[r²SCAN+rVV10] bare Ir(111), Zn atom (bonded to 3 Ir of the surface) of the adsorbed product of the step ZnEt* → Zn* + Et* (earlier: ZnEt2 dissociates at its bond to Et), coverage 0.98 per nm² (remark: the product may have lower forms): shortest Zn–Ir_surf bond distance = 2.49 Å, d_max(Zn–Ir) to the surface = 2.56 Å, height along the surface normal, measured from the adsorbate-free slab's topmost heavy atom = 2.0 Å